First-principles data

1. Sn₃SiS₈, bismuth atom occupying a tin lattice site (site 2 of 2) in a sheet, 1 in 6: PET-OMat-S (machine-learned potential) substitution energy 0.98 eV
2. Al₄PAs₃ [#38], mercury atom occupying an aluminum lattice site (next to 2 As and 2 P), 1 in 32: MACE-MPA-0 (machine-learned potential) substitution energy 1.68 eV
3. TaNbO5 [P2/m], Zr substituting for Ta, 1 in 4: rSCAN (remark: doubtful: it includes the strain energy of another functional's geometry) substitution energy 0.87 eV
4. GeSSe [#156], phosphorus atom occupying a sulfur lattice site, 1 in 9: PBE+D3(BJ) substitution energy 1.51 eV
5. CaGeSi [#8], arsenic atom occupying a silicon lattice site, 1 in 12: PET-MAD-S 1.6 (machine-learned potential) substitution energy -0.55 eV
6. CdMgSc₆C₂ [#225], indium atom occupying a magnesium lattice site, 1 in 4: PBEsol substitution energy -2.07 eV
7. NbZrO₄ [#115], indium atom occupying a zirconium lattice site, 1 in 4: LDA (remark: doubtful: it includes the strain energy of another functional's geometry) substitution energy 4.67 eV
8. Li3TlTe3 [Pm-3m], Hg substituting for Tl, 1 in 4: MACE-MPA-0 (machine-learned potential) substitution energy 0.22 eV